{"compound": "WMo2Te6", "space_group": "#12", "method": "HISS", "calculated E_gap [eV]": 0.00}
{"compound": "Eu3SnZnTe5", "space_group": "#160", "system": "biaxially strained by +3% in the (0001) plane, cell otherwise fixed", "method": "MACE-MPA-0 (machine-learned potential)", "total energy per atom referenced to zero strain [meV atom⁻¹]": 14.29, "mean in-plane stress (negative in compression) [GPa]": 2.234}
{"compound": "HfSn2Se6", "space_group": "#148", "system": "-1% (0001) biaxial strain", "method": "HSE06+D3", "calculated E_gap [eV]": 1.08}
{"compound": "Al2Co7Ni", "space_group": "#156", "system": "under an applied pressure of 20 GPa", "method": "EAM (force field)", "cell volume per atom [Å3/atom]": 10.7}